Relaxed structures from a DFT study of the fcc Cu(111) / 4 atomic planes of rock-salt ZrN(001) / fcc Cu(111) junction

They can include metastable forms and reference structures, such as a clean host or a free molecule. Learned potentials proposed many of the starting structures, and made any amorphous part.

One of the parted halves (Cu75), relaxed in r2SCAN with the first 30 atoms held:
75
Lattice="9.1349 0 0 0.2338 9.1304 0 0 0 42" pbc="T T F"
Cu 7.662 0.351 6.5
Cu 0.978 0.96 6.5
Cu 3.43 1.569 6.5
Cu 5.881 2.177 6.5
Cu 8.333 2.786 6.5
Cu 1.65 3.395 6.5
Cu 4.101 4.003 6.5
Cu 6.553 4.612 6.5
Cu 9.004 5.221 6.5
Cu 2.321 5.829 6.5
Cu 4.773 6.438 6.5
Cu 7.224 7.047 6.5
Cu 0.541 7.656 6.5
Cu 2.992 8.264 6.5
Cu 5.444 8.873 6.5
Cu 3.812 0.159 8.561
Cu 6.264 0.768 8.561
Cu 8.715 1.377 8.561
Cu 2.032 1.985 8.561
Cu 4.483 2.594 8.561
Cu 6.935 3.203 8.561
Cu 0.252 3.811 8.561
Cu 2.703 4.42 8.561
Cu 5.155 5.029 8.561
Cu 7.606 5.637 8.561
Cu 0.923 6.246 8.561
Cu 3.375 6.855 8.561
Cu 5.826 7.464 8.561
Cu 8.278 8.072 8.561
Cu 1.594 8.681 8.561
Cu 2.409 0.574 10.615
Cu 4.862 1.183 10.616
Cu 7.314 1.792 10.616
Cu 0.629 2.4 10.616
Cu 3.081 3.008 10.615
Cu 5.532 3.618 10.616
Cu 7.984 4.228 10.616
Cu 1.301 4.834 10.616
Cu 3.753 5.444 10.616
Cu 6.203 6.052 10.616
Cu 8.655 6.661 10.616
Cu 1.972 7.269 10.616
Cu 4.424 7.879 10.616
Cu 6.875 8.487 10.616
Cu 9.326 9.096 10.615
Cu 7.692 0.38 12.671
Cu 1.007 0.988 12.67
Cu 3.461 1.597 12.67
Cu 5.912 2.207 12.671
Cu 8.362 2.816 12.671
Cu 1.679 3.422 12.67
Cu 4.129 4.032 12.67
Cu 6.583 4.641 12.671
Cu 9.035 5.25 12.671
Cu 2.351 5.857 12.671
Cu 4.803 6.466 12.671
Cu 7.253 7.075 12.671
Cu 0.57 7.684 12.67
Cu 3.021 8.293 12.67
Cu 5.473 8.902 12.671
Cu 3.843 0.187 14.708
Cu 6.295 0.796 14.709
Cu 8.746 1.405 14.709
Cu 2.062 2.012 14.707
Cu 4.515 2.622 14.708
Cu 6.966 3.231 14.709
Cu 0.283 3.84 14.709
Cu 2.734 4.448 14.708
Cu 5.185 5.056 14.709
Cu 7.638 5.666 14.711
Cu 0.955 6.275 14.708
Cu 3.405 6.883 14.708
Cu 5.857 7.492 14.709
Cu 8.309 8.101 14.709
Cu 1.625 8.709 14.708

One of the parted halves (Cu75N32Zr32), relaxed in r2SCAN with the first 30 atoms held:
139
Lattice="9.1349 0 0 0.2338 9.1304 0 0 0 42" pbc="T T F"
Cu 0.451 0.438 33.189
Cu 2.903 1.047 33.189
Cu 5.354 1.656 33.189
Cu 7.806 2.265 33.189
Cu 1.123 2.873 33.189
Cu 3.574 3.482 33.189
Cu 6.026 4.091 33.189
Cu 8.477 4.699 33.189
Cu 1.794 5.308 33.189
Cu 4.246 5.917 33.189
Cu 6.697 6.525 33.189
Cu 9.149 7.134 33.189
Cu 2.465 7.743 33.189
Cu 4.917 8.352 33.189
Cu 7.368 8.96 33.189
Cu 5.737 0.247 35.25
Cu 8.188 0.855 35.25
Cu 1.505 1.464 35.25
Cu 3.956 2.073 35.25
Cu 6.408 2.681 35.25
Cu 8.859 3.29 35.25
Cu 2.176 3.899 35.25
Cu 4.628 4.507 35.25
Cu 7.079 5.116 35.25
Cu 0.396 5.725 35.25
Cu 2.847 6.333 35.25
Cu 5.299 6.942 35.25
Cu 7.751 7.551 35.25
Cu 1.067 8.16 35.25
Cu 3.519 8.768 35.25
N 3.427 1.127 17.388
N 7.994 1.126 17.392
N 1.203 3.409 17.388
N 5.769 3.41 17.388
N 3.545 5.692 17.389
N 8.113 5.693 17.392
N 1.319 7.974 17.393
N 5.887 7.975 17.393
Zr 1.147 1.13 17.546
Zr 5.709 1.13 17.55
Zr 8.053 3.409 17.545
Zr 1.263 5.688 17.549
Zr 5.826 5.688 17.546
Zr 3.603 7.975 17.544
Zr 8.17 7.975 17.544
Zr 3.486 3.409 17.558
N 1.145 1.128 19.679
N 5.712 1.127 19.685
N 3.486 3.41 19.708
N 8.054 3.409 19.675
N 1.261 5.692 19.684
N 5.827 5.691 19.677
N 3.603 7.975 19.674
N 8.171 7.975 19.668
Zr 3.428 1.127 19.756
Zr 7.996 1.128 19.762
Zr 1.203 3.409 19.756
Zr 5.769 3.41 19.757
Zr 3.545 5.692 19.758
Zr 8.112 5.692 19.762
Zr 1.32 7.975 19.763
Zr 5.886 7.974 19.762
Zr 1.144 1.128 22.006
Zr 5.707 1.133 22.009
Zr 3.487 3.409 22.033
Zr 8.054 3.411 22.004
Zr 1.266 5.685 22.009
Zr 5.83 5.693 22.004
Zr 3.605 7.975 22.003
Zr 8.171 7.975 21.997
N 3.426 1.128 22.129
N 7.992 1.127 22.126
N 1.204 3.408 22.128
N 5.769 3.412 22.129
N 3.547 5.691 22.129
N 8.116 5.694 22.128
N 1.319 7.972 22.126
N 5.888 7.978 22.128
N 1.134 1.118 24.198
N 5.697 1.145 24.212
N 8.054 3.411 24.199
N 1.277 5.676 24.211
N 5.839 5.701 24.196
N 3.604 7.974 24.198
N 8.172 7.977 24.197
N 3.486 3.409 24.253
Zr 3.427 1.104 24.447
Zr 7.994 1.113 24.422
Zr 1.18 3.407 24.447
Zr 5.794 3.415 24.445
Zr 3.549 5.716 24.443
Zr 8.115 5.71 24.43
Zr 1.306 7.975 24.421
Zr 5.903 7.975 24.43
Cu 3.503 3.427 26.498
Cu 5.33 1.575 26.835
Cu 1.699 5.299 26.835
Cu 0.422 0.423 26.98
Cu 7.765 2.223 27.038
Cu 6.613 6.456 27
Cu 9.077 7.108 27.015
Cu 2.41 7.716 27.038
Cu 7.327 8.902 27.015
Cu 2.868 1.019 27.108
Cu 1.08 2.852 27.108
Cu 5.929 4.012 27.116
Cu 8.397 4.657 27.051
Cu 4.151 5.835 27.115
Cu 4.86 8.287 27.051
Cu 3.952 2.093 29.004
Cu 2.189 3.901 29.002
Cu 5.696 0.234 29.064
Cu 8.159 0.816 29.076
Cu 1.469 1.438 29.121
Cu 6.382 2.63 29.093
Cu 8.824 3.26 29.116
Cu 4.588 4.478 29.121
Cu 7.036 5.083 29.102
Cu 0.374 5.693 29.063
Cu 2.786 6.318 29.094
Cu 5.256 6.909 29.101
Cu 7.705 7.515 29.093
Cu 1.018 8.141 29.077
Cu 3.479 8.743 29.115
Cu 4.3 0.649 31.122
Cu 6.761 1.237 31.138
Cu 2.534 2.472 31.108
Cu 4.98 3.065 31.14
Cu 7.426 3.675 31.15
Cu 0.757 4.284 31.122
Cu 3.19 4.902 31.14
Cu 8.102 6.106 31.137
Cu 1.407 6.729 31.138
Cu 3.862 7.331 31.15
Cu 6.31 7.943 31.137
Cu 8.767 8.547 31.138
Cu 1.847 0.024 31.154
Cu 0.069 1.848 31.154
Cu 5.646 5.505 31.152
